## InO [Immm, #71]
MS-PBEl results
V/N: 18.6 A^3/atom

## MgAuZn [Imma, #74]
PET-OMat-S (machine-learned potential) results
bulk modulus K: 87 GPa

## SrAlGaB₂O₇ [R3, #146], biaxially strained by -3% in the (0001) plane
HSE06 results
a: 4.771 Å
lattice constant c: 25.27 Å
ρ_calc: 3.180 g/cm3
⟨dNN⟩: 1.539 Å
d_min(B–first shell): 1.361 Å
maximum first-shell B–neighbour separation r_max: 1.362 Å

## Pb₃FeNb₂O₉ [P3̄m1, #164]
PBEsol results
ρ_calc: 8.662 g/cm3
⟨dNN⟩: 2.140 Å
a: 5.662 Å
lattice constant c: 6.954 Å
average distance from the Pb site to its 12 nearest neighbors: 2.834 Å

## Ti3Mo3AgAl [R3]
PBEsol results
V/N: 15.6 A^3/atom

## CuIn [P6₃/mmc, #194], -1.5% axial strain in the [11̄00] direction
HSE06 results
remark: doubtful: the k-mesh, or the interpolation on it, may be too coarse
V/N: 19.0 A^3/atom

## Sc₃S₄ [I4/mmm, #139], biaxially strained by -1.6% in the (100) plane
r2SCAN results
density of states N(E) averaged over approximately EF ± 0.2 eV: 0.264 states/eV per atom
strain energy: 7.313 meV/atom
mean in-plane stress σ∥ (positive = tensile): -3.928 GPa

## Al₃N₂P [P3m1, #156]
PET-OMAD-S (machine-learned potential) results
E_f: -0.90 eV per atom